First-principles data

## adsorbate-free Ru (0001) facet, surface Ru atom (bonded to 9 Ru, and to Cl of the adsorbate; level with the adsorbate-free surface's top heavy atom; one of 3 alike) beside reacted HCl (split into Cl (on Ru) and H (on Ru)), surface concentration Γ = 0.99 nm⁻²
RPBE ΔSCF on r2SCAN+rVV10 geometries results
remark: other products may be lower
Ru 3d5/2 core-electron binding energy (CEBE) from EF on a scale anchored to one measured line: 279.75 eV
Ru 3d5/2 chemical shift referenced to the substrate's own Ru 3d5/2 line: -0.25 eV

## bare RuAl(110), surface Ru atom (bonded to H, 6 Al and 4 Ru, and to Si of the adsorbate; 0.1 Å above the adsorbate-free surface's top heavy atom; one of 2 alike) beside reacted trisilylamine (split into H4NSi3 (on Al and Ru) and 5 × H (on Ru)), coverage 1.00 per nm²
r2SCAN ΔSCF on r2SCAN+rVV10 geometries results
remark: its lab check passed, but had no case like this; its calibration, in a metal, may not carry over; other products may be lower
Ru 3d5/2 core-electron binding energy (CEBE) from EF on a scale anchored to one measured line: 278.91 eV